Compound & Space group & System & Theory & Density of electronic states g(E) within roughly 0.4 eV on either side of the Fermi level [states/eV per atom] \\
\hline
V4AuAlB2 & Amm2 & - & vdW-DF3-opt1 & 0.591 \\
hafnium zirconium niobium nitride Hf3ZrNb2N6 & No. 187 & neutral N vacancy (next to 3 Hf and 3 Nb), supercell of 48 atoms & HSE & 0.272 \\